Compound & Symmetry & System & Theory & Result \\
\hline
ZnPbF6 & R-3 & (11-20) surface, 13.1 Å film & r²SCAN & ionization potential 9.54 eV \\
tetragonal BeHg3S4 & I-42m, tetragonal & Bi substituting for Hg (BiHg) (site 1 of 2), 1-in-24 replacement & PET-OMat-S+D3(BJ) (machine-learned potential) & substitution energy 0.28 eV \\
monoclinic CuSO3 & C2/m, monoclinic & Se substituting for O (SeO) (2-fold site), 1-in-18 replacement & r2SCAN+D3(BJ) & net spin magnetisation per cell 0.000 μ_B; maximum site-projected spin moment 0.621 μ_B \\
(10-11) hexagonal ScTi3In3 surface & P63/m, hexagonal & film thickness 7.8 Å & r²SCAN & E_vac − EF 3.96 eV \\